When a free-standing (110) film of 7 cation layers cut from rock salt (Fm-3m) ZnO (bare) is calculated with HSE06 on r2SCAN+rVV10 geometries (remark: not checked against measurements), the energy of the crystal that it was cut from relative to the bulk wurtzite (P63mc) phase is 265.5 meV per cation.

When a (110) slab in vacuum with 3 cation layers cleaved from bulk rock-salt AlN (space group Fm-3m) (clean surface) is calculated with HSE06 on r2SCAN+rVV10 geometries (remark: not checked against measurements), the energy of the crystal that it was cut from relative to the bulk wurtzite (P63mc) phase is 313.3 meV per cation.